DFT results

| compound | space group | observed | functional | remark | enthalpy of formation [eV/atom] |
|---|---|---|---|---|---|
| Sr2AsBr | R-3m | - | PET-OMAD-S (machine-learned potential) | - | -1.6 |
| AgLu2AsSe2 | I-4m2 | - | HSE06 | - | -1.2 |
| Cs2S2O5 | P1 | Cs2S2O5 (phase not stated): formation enthalpy = -1521 kJ/mol (298 K) | LDA | - | -1.9 |
| ordered Ag2Si0.5Ge0.5S3 | Cm | - | r2SCAN | - | -0.4 |
| KGaO2 | P63/mmc | - | SCAN+rVV10 | - | -2.0 |
| InScTi2Ag2 | I4mm | - | HSE06 | - | -0.1 |
| Ti2TaAl3 | P2/m | - | r2SCAN | - | -0.4 |
| ordered In0.5Ga0.5AsO4 | P-1 | - | SCAN | doubtful: it includes the strain energy of another functional's geometry | -1.6 |
| TiOs2Ge | Fm-3m | - | MS-PBEl | - | -0.4 |
| Pd2CuAs | Fm-3m | - | r2SCAN-L | - | -0.2 |
| ScGeSe3 | R-3 | - | PET-OMAD-S+D3(BJ) (machine-learned potential) | - | -0.9 |
| Si5C3Ge2 | I-4m2 | - | r2SCAN | - | 0.2 |